Simulation summary

in-plane Ta diffusion at the Rh(111)/TiN(111) coincidence interface (Ti-terminated TiN) (matched at 16:13 surface cells, rotated by 13.9°, TiN strained by -0.4% and -0.4%) was studied in PBEsol (remark: the same calculation in r2SCAN missed its lab check; an idealized interface), where its E(substitutional Ta) − E(most stable Ta state there) equals 0.00 eV.